First-principles data

Compound & Symmetry & System & Method & Remark & Result \\
\hline
ZnSe & - & (110)-oriented film, thickness ≈ 8 Å, O substituted for the outermost Se & DFT (PBEsol) & - & mean nearest-neighbour (NN) spacing 2.090 Å; distance between the outermost atomic planes 4.675 Å; nearest-neighbour separation between a substitutional atom and the host film 1.924 Å \\
ordered PbS₀.₅Se₀.₅(112̄0) surface & R3̄m & film thickness 4.2 Å & DFT (PBE) & - & EA 2.93 eV \\
SnGe2N4 & P21/m & - & DFT (PBEsol) & doubtful & mean high-frequency relative permittivity 5.680; directionally averaged long-wavelength refractive index 2.383 \\
Ge2SiC & P3m1 & (11-20) surface, 9.0 Å film & DFT (PBE) & - & work function Φ 4.57 eV \\
NiIr₂Si₆ & C2/m & neutral nickel-site vacancy, simulation box of 36 atoms & RPBE & - & N(E) within ~0.4 eV of EF 0.286 states/eV per atom \\
W3MoSe5STe2 & Pm & - & PW91 & doubtful: it includes the strain energy of another functional's geometry & mixing energy relative to W₃MoS₆Te₂ and W₃MoSe₆Te₂ in the Pm structure 6.246 meV/atom \\
cubic perovskite CsCdBr3 & Pm-3m & - & DFT (PBEsol) & - & vL (polycrystal) 3.134 km/s; polycrystalline transverse sound velocity 1.670 km/s; Debye temperature from elastic constants 173.2 K \\
VNi3Te8 & C2/m & - & PET-OMat-S (machine-learned potential) & doubtful: it includes the strain energy of another functional's geometry & heat of formation -0.22 eV/atom \\